Compound  System  Theory  Remark  Segregation energy E_seg, referenced to the lowest-energy site in bulk Rh (negative means segregation is favorable) [eV]
fcc Rh Σ27 (1 4̄ 1)/(1̄1 4̄ 5) asymmetric grain boundary (θ = 35.4°) with interstitial C  site ranked 1 of 129 from the most stable by a learned potential, 1.09 solute atoms per nm²  DFT (PBEsol)  not checked against measurements  -1.14